Simulation summary

* Ta₃InB₃ in #74: r²SCAN magnetic moment per atom 0.00 μB/atom
* NaHf₈Cu₄Si₈P₄Te₂Se₂Cl in #139: r2SCAN+rVV10 ρ 7.93 g/cm³, E_hull (compound itself excluded from the hull) 35 meV atom⁻¹, cohesive energy 5.42 eV per atom, DOS(EF) 0.14 per eV per atom
* Cd(OH)Cl in P63mc: HSE theoretical smallest valence-to-conduction band separation at the same k-point 4.06 eV, theoretical energy gap including spin-orbit interaction 4.04 eV
* Be₄W₂H₁₂C₃O₈F₄ in #36: r2SCAN+rVV10 hole self-trapping energy 0.87 eV, separation between the STH level and the top of the valence band 4.02 eV
* GeMoO₅(001) slab in #85: r2SCAN+rVV10 ionization potential (semilocal DFT) 8.99 eV, depth of the conduction band minimum below the vacuum level in semilocal DFT 6.16 eV
* CaBiO₂Cl in #11: r2SCAN+rVV10 formation energy from the elements -2.28 eV per atom
* La4Ti3O12 in P-3: r²SCAN formation energy from the elements -3.62 eV per atom
* Ti₂Sn₂N in #164: r²SCAN V/N 18.1 A^3/atom
* Mg4Ir6PtAs6 in Im-3m, interstitial He: r²SCAN (remark: in a cell of 17 atoms) binding energy of an extra helium atom to the host lattice -1.93 eV, relaxation volume of one He interstitial 6.3 Å^3
* Li₃CuAl₂O₄F₂ in #166: r²SCAN ρ 3.87 g/cm³, E_hull (compound itself excluded from the hull) 1 meV atom⁻¹, cohesive energy 5.21 eV per atom
* GaS in #190: r2SCAN+rVV10 formation energy from the elements -0.77 eV per atom; vs experimental value: GaS (P63/mmc): formation enthalpy -46.4 kcal/mol (298 K, combustion calorimetry)
* Fe₂Pd₂PtAl in #10: r²SCAN V/N 13.9 A^3/atom